LiYS2 (I41/amd), neutral Li interstitial, 32-atom cell, from the pure elements | PBEsol | formation energy: 0.1 eV
AgCuIn₂Te₄ (I4̄2m) | PET-OMat-S (machine-learned potential) | shear modulus (Hill average): 15.39 GPa | Young's modulus (Hill average): 40.90 GPa | elastic constant C11: 52.76 GPa | elastic constant C12: 34.23 GPa | elastic constant C13: 33.35 GPa | elastic constant C33: 50.88 GPa
Rb₂LiAlF₆ (P3̄m1) | r2SCAN | volume: 15 Å³ per atom
RbLi₂BiCl₆ (R3̄) | HSE06 | calculated smallest direct gap: 4.800 eV | hole mass (harmonic mean over directions): 3.762 m_e
FrPbBi (010) (Imm2), 14.3 Å film | optPBE-vdW | surface energy: 0.2 J/m²
La₃Zn₂Ga (100) (Cmmm), 7.8 Å film | PBEsol | surface energy: 0.9 J/m²
Pd2B (Pnnm), (110) surface, 3.5 Å film | vdW-DF | density of states within about 0.2 eV of the Fermi level: 0.468 states/eV per atom
CoNi₃Cu₂ (110) (P4mm), 3.5 Å film | PBEsol | surface energy: 2.4 J/m²
MgPtNiAl (F4̄3m) | r2SCAN | lattice constant a: 6.036 Å
LaRh6Si3Sb (P-6m2), neutral Rh vacancy (4-fold site), 33-atom cell, from the pure elements | TPSS (remark: doubtful: it includes the strain energy of another functional's geometry) | formation energy: 1.3 eV
PdAu₆Cu (P4/mmm) | HSE06 | density of states within about 0.4 eV of the Fermi level: 0.244 states/eV per atom
FrKCl₂ (112̄0) (R3̄m), 11.7 Å film | PBEsol+SOC | ionization energy: 5.5 eV
ZnTe (P6₄22), Co_Zn, 1 in 12 | mBEEF | net spin moment of the cell: 3 μB | largest spin moment on one atom: 2.337 μB
LaIr₄Zn₈ (C2/m), Hg_Zn (next to 4 Ir and 6 Zn), 1 in 16 | vdW-DF-C09 (remark: doubtful: it includes the strain energy of another functional's geometry) | substitution energy: 0.7 eV
CaIn₃Bi₂ (001) (C2/c), 13.4 Å film | PBEsol | work function: 4.0 eV
AgGeAsO₅ (C2/c) | r2SCAN+rVV10 | calculated widest gap near the Fermi level: 1.085 eV | calculated gap between filled and empty levels: 1.085 eV
L21 FeCo₂Ge, Cr_Fe, 1 in 8 | r2SCAN | substitution energy: 0.2 eV
Cu2ZrSTe2 (P-1), neutral Zr-on-Cu antisite (next to 1 Cu, 2 S, 2 Te and 2 Zr), 24-atom cell, from the pure elements | PBEsol (remark: doubtful) | formation energy: -0.1 eV
Ti3Mn3Cr2 (R-3m) | r2SCAN | volume: 13 Å³ per atom
Sr₃Zn₂Sn₄ (110) (C2/m), 8.7 Å film | r2SCAN | surface energy: 0.6 J/m²
K₂AgAuTe₂ (112̄0) (P6̄m2), 4.7 Å film | WC | electron affinity: 1.8 eV
Mg₈LaAg₄ (I4/mmm), V_Mg⁰ (14-fold site), 52-atom cell, from the pure elements | PBEsol | formation energy: 1.2 eV
Zn2GaNO2 (Cmc21), (100) surface, 9.6 Å film | r2SCAN | electron affinity: 3.8 eV
ordered Mg₀.₅Zn₀.₅S (Pnma) | PET-OMat-S (machine-learned potential) | formation energy: -1.0 eV per atom